First-principles data

According to DFT-r2SCAN, Sc3Ru2IrAl3 (space group P-62m) has a modulus of elasticity in shear of 31.5 GPa, a Young's modulus of 87.9 GPa, a ν of 0.39, a theoretical density of 6.65 g/cm³, a B of 137 GPa and an A^U of 1.2.
According to r²SCAN+rVV10, CdIn2Se4 (space group I-42m) has a mean atomic volume of 28 Å³/atom.
At the DFT-r2SCAN level, NaCeSiS4 (space group P21/m) shows an average Bader volume of Na of 10.5 Å3, an average Bader volume of Ce of 20.2 Å3, an average Bader volume of Si of 5.4 Å3 and an average Bader volume of S of 32.4 Å3.
At the DFT-r2SCAN level, TiPd9Al2 (space group P4/mmm) shows a formation energy from the elements of -0.6 eV atom⁻¹.
According to DFT-r2SCAN, YMo6Se4S4 (space group P1) has an average Bader volume of Y of 16.1 Å3, an average Bader volume of Mo of 13.7 Å3, an average Bader volume of Se of 26.3 Å3 and an average Bader volume of S of 23.4 Å3.
At the r²SCAN+rVV10 level, PdAu2Bi6 (space group P2_1/c) shows a Pd 4d partial density of states at the Fermi level per eV per Pd atom of 0.20, an Au 5d partial density of states at the Fermi level per eV per Au atom of 0.11, a Bi 6s partial density of states at the Fermi level per eV per Bi atom of 0.038 and a Bi 6p partial density of states at the Fermi level per eV per Bi atom of 0.55.
According to DFT-r2SCAN, AgSn2 (space group I4/mmm) has a NN Ag–Sn separation of 3.05 Å.
According to DFT-r2SCAN, La6Ni4RuAl3Sn (space group P-6m2) has a Bader partial charge averaged over La sites of 1.20 e, a Bader partial charge averaged over Ni sites of -1.29 e, a Bader partial charge averaged over Ru sites of -1.25 e, a Bader partial charge averaged over Al sites of 0.33 e and a Bader partial charge averaged over Sn sites of -1.81 e.
At the DFT-r2SCAN level, Zr3Co (space group Pnma) shows an ε″ (interband, 3 eV) of 16 and an ε″ (interband, 5 eV) of 8.7.
At the r²SCAN+U level, Mg3Ni3PdO8 (space group R-3m) shows an average Bader volume of Mg of 4.5 Å3, an average Bader volume of Ni of 8.8 Å3, an average Bader volume of Pd of 10.2 Å3 and an average Bader volume of O of 12.4 Å3.
According to DFT-r2SCAN, CaY (space group P4/nmm) has a formation energy from the elements of 0.1 eV atom⁻¹.
At the DFT-r2SCAN level, La2Mg4FeRh (space group Amm2) shows a La 5d partial density of states at the Fermi level per eV per La atom of 0.85, a La 4f partial density of states at the Fermi level per eV per La atom of 0.091, a Fe 3d partial density of states at the Fermi level per eV per Fe atom of 0.92 and a Rh 4d partial density of states at the Fermi level per eV per Rh atom of 0.34.